Simulation summary

Rb3KZn2Pb2 (Pm), (001) plane strained biaxially by -2.25%; DFT (r2SCAN); mean atomic volume: 39.0 Å^3/atom